Computed values

Calculations on the gas-phase reaction Al(C2H5)2(MeCp) → AlH(C2H5)(MeCp) + C2H4 with transition-state theory on CCSD(T)//PBE0-D3(BJ) with Lindemann falloff (remark: the same calculation in ωB97M-V missed its lab check on main-group rates) yield a log10 k(T, p) in s⁻¹ for T = 300 °C, p = 100 Pa, bath gas N₂ of -2.1.